DFT results

We ran detailed balance with unit sticking on RPBE//rev-vdW-DF2 on TiF₃ on N/Ti-terminated TiN(100) (remark: the same calculation in rev-vdW-DF2 missed its lab check on binding energies) and found that its common logarithm of the desorption rate coefficient k_des in s⁻¹ at 200 °C is 2.9, its common logarithm of the desorption rate coefficient k_des in s⁻¹ at 300 °C is 5.5 and its common logarithm of the desorption rate coefficient k_des in s⁻¹ at 400 °C is 7.3.

We ran detailed balance with unit sticking on r2SCAN+rVV10//rev-vdW-DF2 on CO on the Si-terminated C49-TiSi₂(021) surface (a < c < b) (remark: the same calculation in rev-vdW-DF2 missed its lab check on binding energies) and found that its common logarithm of the desorption rate coefficient k_des in s⁻¹ at 200 °C is 4.3, its common logarithm of the desorption rate coefficient k_des in s⁻¹ at 300 °C is 6.3 and its common logarithm of the desorption rate coefficient k_des in s⁻¹ at 400 °C is 7.6.

We ran detailed balance with unit sticking on r2SCAN+rVV10//rev-vdW-DF2 on HI adsorbed on the Ni(111) surface (remark: the same calculation in rev-vdW-DF2 missed its lab check on binding energies; some starts fell apart, so it may be short-lived) and found that its common logarithm of the desorption rate coefficient k_des in s⁻¹ at 200 °C is 8.1, its common logarithm of the desorption rate coefficient k_des in s⁻¹ at 300 °C is 9.2 and its common logarithm of the desorption rate coefficient k_des in s⁻¹ at 400 °C is 10.0.

When AlHI2 adsorbed on Al/Co-terminated CoAl(110) is calculated with detailed balance with unit sticking on rev-vdW-DF2 (remark: this method missed its lab check on binding energies; an adsorbate has partly split; some starts fell apart, so it may be short-lived), the common logarithm of the desorption rate coefficient k_des in s⁻¹ at 200 °C is -18.8, the common logarithm of the desorption rate coefficient k_des in s⁻¹ at 300 °C is -12.5 and the common logarithm of the desorption rate coefficient k_des in s⁻¹ at 400 °C is -8.2.

When SiO adsorbed on the Ru(0001) surface is calculated with detailed balance with unit sticking on RPBE//rev-vdW-DF2 (remark: the same calculation in rev-vdW-DF2 missed its lab check on binding energies), the common logarithm of the desorption rate coefficient k_des in s⁻¹ at 200 °C is -5.8, the common logarithm of the desorption rate coefficient k_des in s⁻¹ at 300 °C is -1.9 and the common logarithm of the desorption rate coefficient k_des in s⁻¹ at 400 °C is 0.7.

When CO2 adsorbed on Mo(110) is calculated with detailed balance with unit sticking on r2SCAN+rVV10//rev-vdW-DF2 (remark: the same calculation in rev-vdW-DF2 missed its lab check on binding energies), the common logarithm of the desorption rate coefficient k_des in s⁻¹ at 200 °C is -2.2, the common logarithm of the desorption rate coefficient k_des in s⁻¹ at 300 °C is 1.1 and the common logarithm of the desorption rate coefficient k_des in s⁻¹ at 400 °C is 3.3.

We ran detailed balance with unit sticking on optB88-vdW//rev-vdW-DF2 on surface-bound SiCl₂ on silicon-terminated tetragonal MoSi₂(112) (remark: the same calculation in rev-vdW-DF2 missed its lab check on binding energies) and found that its common logarithm of the desorption rate coefficient k_des in s⁻¹ at 200 °C is -4.4, its common logarithm of the desorption rate coefficient k_des in s⁻¹ at 300 °C is -0.7 and its common logarithm of the desorption rate coefficient k_des in s⁻¹ at 400 °C is 1.9.

We ran detailed balance with unit sticking on r2SCAN+rVV10//rev-vdW-DF2 on MoOCl adsorbed on Mo/N-terminated β-Mo2N(001) (remark: the same calculation in rev-vdW-DF2 missed its lab check on binding energies) and found that its common logarithm of the desorption rate coefficient k_des in s⁻¹ at 200 °C is -43.3, its common logarithm of the desorption rate coefficient k_des in s⁻¹ at 300 °C is -32.5 and its common logarithm of the desorption rate coefficient k_des in s⁻¹ at 400 °C is -24.9.